DFT results

1. rhombohedral SrGa2Ge2As2 (R-3m): r²SCAN+rVV10 bulk modulus B 64 GPa